DFT results

B3LYP predicts that Hf-site vanadium (site 4 of 4) in Hf2S3Se (P3m1, No. 156) (1 out of 12) has a net spin moment of the cell of 1 μB and a largest spin moment on one atom of 1.497 μB.
DFT-HSE06 gives Rh4Pt5 (I4/mmm, No. 139) a volume of 14.4 Å³ per atom.
DFT-r2SCAN predicts that RhNiCu2 (I-4m2) has a density of states within about 0.4 eV of the Fermi level of 0.821 states/eV per atom, a spin polarisation near the Fermi level of -45.88 % and a largest spin moment on one atom of 0.813 μB.
DFT-PBEsol gives Rh-site Ir in Zr2NbRh (P4/mmm, No. 123) (1 out of 8) a substitution energy of -0.15 eV.
DFT-HSE06 predicts that the neutral Ge vacancy (site 2 of 3) in Ba2MgAl3Ge4 (P-4m2, No. 115) (cell size N_atoms = 30) has a density of states within about 0.4 eV of the Fermi level of 0.206 states/eV per atom.
DFT-HSE06 predicts that FrKCl2 (R-3m, No. 166) has an electron effective mass of 0.40 electron masses.
DFT (LDA) gives HfCu2In (1 1 0) (Fm-3m, No. 225) (4.5 Å thick film) a work function of 4.45 eV.
DFT (LDA) predicts that the neutral Sb vacancy in Zr4Sb2AsP (P-3m1, No. 164) (32-atom supercell, referenced to the pure elements) (remark: doubtful: it includes the strain energy of another functional's geometry) has a formation energy of 3.80 eV.
DFT-PBEsol gives Ga-site Sn (site 2 of 6) in Ga3P2As (P3m1, No. 156) (1 out of 24) (remark: doubtful: the moment doesn't fit the electron count, so bands are partly filled on this k-mesh) a net spin moment of the cell of 0.550 μB and a largest spin moment on one atom of 0.042 μB.
DFT-PBEsol gives In4GaTe4Se (Imm2, No. 44) a lattice constant a of 4.268 Å, a lattice constant b of 6.021 Å, a lattice constant c of 21.34 Å, a density of 6.774 g/cm³, a mean distance to the nearest neighbour of 2.967 Å and a shortest distance between two atoms of 2.851 Å.
WC predicts that LaLuO3 (Pnma, No. 62) (remark: doubtful: it includes the strain energy of another functional's geometry) has a formation energy of -3.64 eV per atom.
PET-OMAD-S (machine-learned potential) predicts that the (10-10) surface of BaRh2In (R-3m) (5.3 Å film) has a surface energy of 0.77 J/m².
rVV10 predicts that neutral antisite Br on the Sn sublattice in Na2MnSnBr6 (R3, No. 146) (40-atom supercell, referenced to the pure elements) (remark: doubtful: it includes the strain energy of another functional's geometry) has a formation energy of 2.41 eV.
PET-OMAD-S (machine-learned potential) gives neutral antisite Se on the S sublattice in HfTiS2Se2 (P2/m, No. 10) (24-atom supercell, referenced to the pure elements) (remark: doubtful: it includes the strain energy of another functional's geometry) a formation energy of 0.31 eV.
DFT-HSE06 predicts that Mg-site Re in AlB2-type MgB2 (1 out of 24) has a substitution energy of -0.96 eV.
DFT-HSE06 predicts that Hf2Zr2NbN5 (Imm2, No. 44) has a density of states within about 0.2 eV of the Fermi level of 0.306 states/eV per atom.
DFT-PBEsol predicts that a neutral V vacancy (site 5 of 7) in V13Cr3 (Amm2) (32-atom cell, Cr-rich) has a formation energy of 2.96 eV.
GAM predicts that Nb-site Hf in NbVSb4 (Cm, No. 8) (1 out of 6) has a density of states within about 0.4 eV of the Fermi level of 0.438 states/eV per atom.
DFT (LDA) predicts that Ta substituting for Ag in delafossite AgAlO2 (R-3m) (1 in 7) (remark: doubtful: the moment doesn't fit the electron count, so bands are partly filled on this k-mesh) has a net spin moment of the cell of 1.704 μB and a largest spin moment on one atom of 0.768 μB.
r2SCAN-L gives Ta7NbC8 (R-3m, No. 166) a density of states within about 0.4 eV of the Fermi level of 0.321 states/eV per atom.
rVV10 gives Pd-site Pt in HfPd2Te6 (P-3m1, No. 164) (1 out of 8) a density of states within about 0.4 eV of the Fermi level of 0.512 states/eV per atom.
DFT-HSE06 predicts that Co3Zn (10-10) (R-3m, No. 166) (6.5 Å thick film) (remark: doubtful: it includes the strain energy of another functional's geometry) has a surface energy of 1.67 J/m².
DFT (LDA) predicts that TiVMoCo (1 1 0) (P4mm, No. 99) (6.4 Å thick film) has a density of states within about 0.2 eV of the Fermi level of 1.365 states/eV per atom.
PBEsol+DMFT predicts that Ir-site Y (site 2 of 2) in FeIr3 (P4/mmm, No. 123) (1 out of 24) has a largest lasting moment of a d shell in the paramagnet of 1.019 μB and a largest instantaneous moment of a d shell of 2.127 μB.